Relaxed structures from a DFT study of a free-standing 0.91 nm diameter [100] nanowire of NiAl (Pm-3m); 16 atoms per repeat

They can include metastable forms, forms that only their symmetry keeps from distorting, and reference structures, such as a clean host or a free molecule. Many lattices were held, and may come from another functional.

A wire (8 Al and 8 Ni atoms, spin-polarized), relaxed in r2SCAN:
16
Lattice="2.8616 0 0 0 19.6 0 0 -9.8 16.9741" pbc="T F F"
Ni 0 4.901 4.501
Al 1.431 3.361 5.631
Al 1.431 6.44 5.631
Ni 0 2.08 7.095
Ni 0 4.901 7.121
Ni 0 7.72 7.097
Al 1.431 0.733 8.486
Al 1.431 3.461 8.486
Al 1.431 6.339 8.488
Al 1.431 9.067 8.488
Ni 0 2.08 9.877
Ni 0 4.899 9.853
Ni 0 7.72 9.879
Al 1.431 3.36 11.343
Al 1.431 6.438 11.343
Ni 0 4.899 12.473
